Within PBEsol with spin–orbit coupling + Landauer transport, W at the Σ3(111)[11̄0] coherent twin boundary in fcc Ir (substitutional (Ir replaced), solute loading 1.3 atoms per nm²) (remark: the same calculation in r2SCAN missed its lab check on pure metals' clean boundaries; may not be converged) is found to have a change in specific resistance relative to the clean grain boundary of 0.069 fΩ m², a resistance–area product (RA) of 0.207 fΩ m², a mean electron reflection probability of 27.3 % and a Landauer conductance per unit cross-sectional area of 1.319 ×10¹⁵ S/m². Mo at the Σ3 (111)[1-10] symmetric tilt grain boundary in bcc W (substituting for W, 2.87 solute atoms per nm²) was studied in LAK + Landauer transport (remark: the same calculation in r2SCAN missed its lab check on pure metals' clean boundaries; may not be converged), where its change in specific resistance relative to the clean grain boundary equals 0.010 fΩ m², its resistance–area product (RA) equals 1.68 fΩ m², its mean electron reflection probability equals 55.4 % and its Landauer conductance per unit cross-sectional area equals 0.3289 ×10¹⁵ S/m².